{"compound": "amorphous SiO2 with 4.1 Si-CH3 groups/nm²", "system": "reaction Hf(MeCp)2Me(OMe) → Hf(MeCp)2(OMe)* + Me* (opening one of the surface's Si-O bonds; Hf(MeCp)2Me(OMe) = methoxo(methyl)bis(methylcyclopentadienyl)hafnium), A = 1.45 nm² per cell", "method": "HSE06-D3(BJ)//r2SCAN+rVV10", "remark": "r2SCAN+rVV10 missed its lab check on barriers; a lower path may exist; may include the release of crowding strain; one patch of a glass that a learned potential made; the slab may have a lower form", "activation barrier (from the adsorbed state) [eV]": 2.10, "transition-state energy (relative to the separated reactants) [eV]": 1.23}
{"compound": "β-Si3N4 (0001) surface with NH2 and NH densities of 6.0 and 6.0 nm⁻², respectively", "system": "reaction N-SiH3* + NH3 → N-SiH2(NH2)* + H2 (co-reactant's ligand exchange; following N-H* + SiH3(NiPr2) → N-SiH3* + HNiPr2; the grafted Si is bonded to one NH of the surface), A = 1.50 nm² per surface cell", "method": "HSE06-D3(BJ)//r2SCAN+rVV10", "remark": "r2SCAN+rVV10 missed its lab check on barriers", "activation barrier (from the adsorbed state) [eV]": 1.38, "transition-state energy (relative to the separated reactants) [eV]": 1.12, "reverse barrier (from the adsorbed products) [eV]": 1.62}